Q: What does transition-state theory on CCSD(T)//PBE0-D3(BJ) give for the gas-phase reaction Si(vinyl)Cl3 → SiHCl3 + C2H2 (remark: not checked against measurements)?
A: The log10 of the high-pressure-limit unimolecular rate constant k∞ in s⁻¹ at 200 °C is -29.6, the log10 of the high-pressure-limit unimolecular rate constant k∞ in s⁻¹ at 300 °C is -22.1 and the log10 of the high-pressure-limit unimolecular rate constant k∞ in s⁻¹ at 400 °C is -16.8.